Calculated properties

According to r2SCAN+rVV10, Cr (110) bonded to La2SiO5 (−101) (remark: this method failed a lab check: a work of adhesion's change between two substrates) has a work of interfacial separation per unit area of 1.50 J/m^2, a work of adhesion (lesser of the work of separation and twice the metal surface energy) of 1.50 J/m^2 and an angle of contact of 121 deg. According to r2SCAN+rVV10, P63/mmc Ti(0001) on F-43m BN(110) (remark: this method failed a lab check: work of separation) has an interface separation energy of 3.85 J/m^2.